| compound | space group | system | theory | remark | result |
|---|---|---|---|---|---|
| Cp(ads) → cyclo[CCHCHCHCH](ads) + H(ads) on the Co(0001) surface | - | - | rev-vdW-DF2 | this method missed its lab check | activation energy from the adsorbed reactant 1.12 eV |
| monoclinic HfO2 | P21/c | Zr on Hf's site next to a vacancy of O, on the O site with 4 Hf neighbours at a mean 2.20 Å, net spin 1 μB at charge +1 and 0 μB at charge 0, in a metastable form at charge +1 | HSE06 | such values missed their lab check | FWHM at 0 K of the luminescence from electron capture by a centre of charge +1 0.48 eV |
| gaseous Re(NH2)⁻ | - | sextet, anion of: amidorhenium | r²SCAN-D4//ωB97X-D3(BJ) | a structure keeps a stray imaginary mode | electronic spin-state splitting E_quartet − E_sextet 0.46 eV |
| wz-ZnO with In and compensating vacancies on 4.17% and 2.08% of the cation lattice sites, respectively | - | stress-free, one quasi-random Zn45In2O48 cell | HSE06 | not checked against measurements | piezoelectric coupling coefficient kt^2 13.4 % |
| amorphous Al₂O₃ with 7.2 OH/nm² | - | reaction O-H* + MoO2Cl2 → O-MoO2Cl* + HCl at a full inhibitor layer of (dimethylamino)trimethylsilane (bound by SiMe3(NMe2) + H* → SiC3H9* + C2H7N; 2.7 per nm²), less one molecule per cell,, 1.11 nm² cell | r²SCAN+rVV10 | one patch of a glass that a learned potential made; the slab has a lower form | r‡(H–Cl) for the reacting atoms 1.56 angstrom; r‡(Mo–O) for the reacting atoms 1.90 angstrom; r‡(O–H) for the reacting atoms 1.20 angstrom; r‡(Mo–Cl) for the reacting atoms 3.09 angstrom |
| Mo(C₆H₆) on O-precovered Mo(110) (8.0 O/nm²) | - | 1.12 nm² cell | rev-vdW-DF2 | this method missed its lab check on clean surfaces; it binds differently on the clean surface | E_ads − E_ads(clean surface), positive if weaker 0.84 eV |
| pristine C54-TiSi₂(001) | - | reaction Ru(dmbd)(CO)3 → C9H9O3Ru* + H* (by C-H scission; Ru(dmbd)(CO)3 = tricarbonyl(2,3-dimethylbutadiene)ruthenium), 1.57 nm² cell | rev-vdW-DF2//r²SCAN+rVV10 | not checked against measurements; other bonds change too; the slab has a lower form | reaction energy from the separated reactants to the adsorbed products -2.15 eV |
| Si(111), with one H on each top Si atom | - | etch step (*Si)GeHCl2 → *SiH + GeCl2(g) (GeCl2 leaving), 1.15 nm² cell | transition-state theory on RPBE//r²SCAN+rVV10 | r2SCAN+rVV10 missed its lab check on barriers | base-10 logarithm of the rate constant k (s⁻¹) for crossing the activation barrier at 25 °C -10.8; base-10 logarithm of the rate constant k (s⁻¹) for crossing the activation barrier at 250 °C -0.7; base-10 logarithm of the rate constant k (s⁻¹) for crossing the activation barrier at 600 °C 4.7 |
| gas-phase dissociation ZrMeCl → ZrCl + CH3 | - | - | r²SCAN-D4//ωB97X-D3(BJ) | not checked against measurements; a ground state's spin is unsure | D_0 2.89 eV |
| m-zirconium oxide | - | lead atom occupying a zirconium lattice site (PbZr), charge -2 | r²SCAN | such values missed their lab check | initial-state O 1s BE shift vs. pristine bulk (one atom at 2.3 Å from the defect center, lower-valued of 2 distinct environments there) -0.70 eV; initial-state O 1s core-level shift (CLS, binding-energy scale) from pristine bulk for one atom in the shell 2.3 Å from the defect center, higher in value of the shell's 2 site classes -0.57 eV; initial-state O 1s core-level binding-energy shift relative to the perfect crystal, averaged over 2 atoms 2.4 Å from the defect center -0.59 eV; initial-state O 1s BE shift vs. pristine bulk (one atom at 2.5 Å from the defect center, lower-valued of 2 distinct environments there) -0.72 eV; initial-state O 1s core-level shift (CLS, binding-energy scale) from pristine bulk for one atom in the shell 2.5 Å from the defect center, higher in value of the shell's 2 site classes -0.52 eV; initial-state shift in O 1s core-electron binding energy (ΔCEBE) from its perfect-crystal value, for a single atom 2.6 Å from the defect center -0.73 eV |
| gaseous TaHCl2 | - | name: dichlorohydridotantalum | ωB97M-V//ωB97X-D3(BJ) | not checked against measurements; a ground state's spin is unsure | adiabatic electron affinity 1.09 eV; vertical photodetachment energy of the anion 1.48 eV |
| organosilicate glass (SiCOH) with CH3/Si = 2/3 (Si₂₇C₁₈O₄₅H₅₄ model) | - | one CO molecule, at one cell's bottleneck, centred 1.86 Å from the nearest atom of the undisturbed glass, closest contact O to H 2.24 Å | r²SCAN on r²SCAN+rVV10 geometries | not checked against measurements; the glass is a bond-switching model | permeation barrier (highest point on the lowest-barrier path through the glass, relative to the free gas) 0.69 eV; energy barrier for diffusion along the easiest path through the glass (highest point minus lowest-energy site) 0.68 eV |
| crystalline germanium (Fd-3m) with 6.8×10²⁰ cm⁻³ of antimony impurities occupying 1.56% of the lattice sites | - | periodic array of neutral dopants, at the undoped r2SCAN lattice, no spin-orbit coupling, conduction band edge taken at L | r²SCAN | the same calculation in HSE06 missed its lab check; the band edge that is followed isn't the host's outermost in this method | calculated doped-minus-undoped band gap difference using the host-like band edges 0.000 eV |
| CN* on Si-terminated tetragonal MoSi₂(112) | - | 1.24 nm² cell | r²SCAN+rVV10//rev-vdW-DF2 | not checked against measurements; the surface itself rearranges; at best metastable in rev-vdW-DF2; may be far too high, as forms that rebuild the surface were set aside | Ē_f per adsorbate (θ = 14.5 nm⁻², zero of energy: CH₄(g), NH₃(g), H₂(g)) 3.20 eV |
| Co(CH2CHCH2)(CO) adsorbed on Co/Si-terminated CoSi(100) | - | - | r²SCAN+rVV10//rev-vdW-DF2 | the same calculation in rev-vdW-DF2 missed its lab check; the slab's lower magnetic state isn't used | formation energy referenced to solid Co and gas-phase CH₄, H₂O and H₂ 3.80 eV |
| amorphous In-Ga-Zn oxide (In:Ga:Zn = 5:1:6) | - | H atom (neighbours Zn at 1.74 Å (which has 4 O); nearest O at 2.26 and 2.46 Å) at interstitial H (charge 0; as H on metal; nearest metals Zn at 1.7 Å, In at 2.5 Å, Zn at 3.1 Å, In at 3.1 Å and In at 3.3 Å) | LAK on r²SCAN geometries | a learned potential made the glass; the structure isn't a minimum in HSE06; this form is never the stable one in HSE06 | Ns↑ − Ns↓ in the atom's PAW sphere 0.209 electrons |
| amorphous Ga2O3 | - | H atom (neighbours Ga at 1.58 Å (which has 3 O); nearest O at 2.54 and 2.59 Å) at an O vacancy holding two H (charge +1; as one H on metal and a hydroxyl; the missing O was bonded to 3 Ga; nearest metals Ga at 2.0 Å, Ga at 2.2 Å, Ga at 2.6 Å, Ga at 2.7 Å and Ga at 2.9 Å) | r²SCAN | not checked against measurements; a learned potential made the glass; this form is never the stable one in HSE06 | ¹H a_iso 21.7 MHz; ¹H A-tensor principal value (smallest by absolute value) 19.7 MHz; ¹H A-tensor principal value (middle by absolute value) 19.8 MHz; A_max(¹H) (hyperfine principal value of largest magnitude) 25.6 MHz |
| zinc-blende InP | F-43m | O on P's site, charge +1 | r²SCAN | - | average partial charge from Bader analysis of 4 indium atoms 2.3 Å away from the defect center 0.95 e; average partial charge from Bader analysis of 11 phosphorus atoms 4.1 Å away from the defect center -0.82 e |
| oxidation of the Ge–H bond in the Ge cluster model Ge(GeH₃)F₂-H by H₂O₂ in aqueous solution | - | 3 further explicit waters, etchant at 1 mol/L, an alternative to the lowest path found, one-step oxidation | LC-ωPBE-D3(BJ)/SMD//B3LYP-D4 | this method missed its lab check; a closed shell was kept, though an open one is lower; ωB97M-V's barriers for Ge and SiGe are far above those from measured etch rates | Gibbs energy of activation at 25 °C taken as the largest increase from the reactants or any preceding minimum 203.8 kJ mol⁻¹ |
| chd adsorbed on Ru(0001) precovered with 1.9 (EtCp) per nm² | - | 1.59 nm² cell, chd: 1,3-cyclohexadiene | r²SCAN+rVV10//rev-vdW-DF2 | the same calculation in rev-vdW-DF2 missed its lab check on clean surfaces | adsorption energy E_ads (negative = bound) -2.45 eV |
| antipolar Pbca phase of ZrO₂ with Sr substituted on 3.12% of the cation sites and 1.56% of the O sites vacant for charge compensation | - | clamped to the polar phase's (111) plane at +2% biaxial strain, in its own lowest orientation, one quasi-random Zr31SrO63 cell | LDA | not checked against measurements | shortest lattice parameter of the pseudocubic cell 5.051 angstrom; length of the middle pseudocubic axis 5.093 angstrom; pseudocubic long-axis length 5.265 angstrom |
| the gas-phase reaction CoBr → Co + Br | - | - | r²SCAN-D4//PBE0-D3(BJ) | - | reaction enthalpy for bond cleavage at 298 K 329.7 kJ mol⁻¹ |
| tetragonal dichromium boride | - | r2SCAN structure | r²SCAN + Boltzmann transport with a constant mean free path | this method missed its lab check; the lattice has imaginary phonons at 295 K in one or more functionals; a component's sign depends on the scattering that is assumed; so anisotropic that a polycrystal's value can lie far from the mean | weak-field ordinary Hall coefficient at 295 K with the magnetic field along the a axis -2.45 ×10⁻¹⁰ m³/C; ordinary weak-field Hall coefficient at 295 K with the field along the c axis (negative for electron-like carriers) 0.189 ×10⁻¹⁰ m³/C; ordinary RH at 295 K (low-field limit, directional average, negative if electron-like) -1.57 ×10⁻¹⁰ m³/C |
| gas-phase dissociation GeH(OMe)⁺ → GeH⁺ + OCH3 | - | - | ωB97M-V//ωB97X-D3(BJ) | not checked against measurements | dissociation energy D_0 2.63 eV |
| Ti_3 on single-layer WSe₂ | - | unreacted with the surface | r²SCAN+rVV10 | this method missed its lab check; rests on an intact structure that is metastable against reacting with the surface | energy of the heaped or upright form less the flat-lying form 1.95 eV |
| Ta(CH₃O)₃(NH)* dissociation into Ta(CH₃O)₃* + NH* on the nitrogen-terminated (10-11) surface of ε-TaN | - | - | rev-vdW-DF2 | this method puts whole depositions too far uphill | ΔE of reaction with adsorbates at infinite separation 0.00 eV |
| clean (111) surface of copper in comparison with amorphous SiO₂ bearing 4.1 OH per square nanometer | - | initial uptake of bis(cyclopentadienyl)cobalt after the inhibitor bis(dimethylamino)dimethylsilane (100 Pa; a layer with a one-molecule gap in each cell wherever it stays), precursor at 10 Pa | transition-state theory on rev-vdW-DF2//r²SCAN+rVV10 (no better than guessing on published processes) | this method missed its lab check on sticking probabilities; first steps on ideal surfaces, not a film's selectivity; one patch of a glass that a learned potential made; the slab has a lower form; this approach missed its lab check on selectivity; uptake on Cu(111) may be too high; uptake on SiO2 is rough | orders of magnitude by which uptake on Cu(111) is faster than on SiO₂ at 150 °C 9.2; orders of magnitude by which uptake on Cu(111) is faster than on SiO₂ at 250 °C 7.4 |
| amorphous In-Ga-Zn oxide (In:Ga:Zn = 3:1:1) | - | O atom (neighbours Zn at 1.96 Å (which has 4 O), Zn at 1.98 Å (5 O), Zn at 2.11 Å (4 O), In at 2.14 Å (5 O); 2.5 Å from the defect) at interstitial H (charge -1; as H on metal; nearest metals Ga at 1.7 Å, In at 1.8 Å, Zn at 2.7 Å, In at 3.2 Å and In at 3.3 Å) | HSE06 on r²SCAN geometries | such values missed their lab check; a learned potential made the glass; usually not the lowest form at this charge | ¹⁷O quadrupole coupling constant (C_Q) -3.33 MHz; electric-field-gradient (EFG) asymmetry η 0.39 |
| 5-layer stack of BN in Ab Ca Ab Bc Cb stacking | - | sites lettered from the bottom, anions in capitals | rev-vdW-DF2 with spin-orbit coupling | not checked against measurements | valence band maximum with respect to the top-side vacuum level, at 0.98 of the Γ→K distance -5.805 eV; VBM weight on layer 1 from the bottom 5 %; VBM weight on layer 2 from the bottom 93 %; VBM weight on layer 3 from the bottom 2 %; VBM weight on layer 4 from the bottom 0.00 %; VBM weight on layer 5 from the bottom 0.00 % |
| Ru(acac)3 on clean Cu(111) | - | coverage 0.67 per nm², intact | vdW-DF2 | the same calculation in r2SCAN+rVV10 missed its lab check | adsorption energy (negative if bound) -0.08 eV |
| isolated Ar atom on a suspended pristine bilayer of hexagonal SiO₂ | - | in its well within the opening | r²SCAN+rVV10 | - | magnetic moment from the integrated net spin density 0.00 μB |
| amorphous SiO₂ with 4.1 OH/nm² | - | reaction O-H* + Ru(tmm)(CO)3 → O-Ru(CO)3(tmm·H)* (Ru(tmm)(CO)3 = tricarbonyl(trimethylenemethane)ruthenium) at a full inhibitor layer of (tert-butyl)(dimethylamino)dimethylsilane (bound by SiMe2(tBu)(NMe2) + H* → SiC6H15* + C2H7N; 2.1 per nm²), 1.45 nm² cell | HSE06-D3(BJ)//r²SCAN+rVV10 | not checked against measurements; from a constrained structure, not a true saddle; one patch of a glass that a learned potential made; the slab has a lower form | transition-state energy relative to the separated reactants 1.26 eV; barrier height measured from the adsorbed state 1.95 eV; inhibitor-induced shift in transition-state energy (inhibited minus uninhibited surface, each at its best site) 1.14 eV |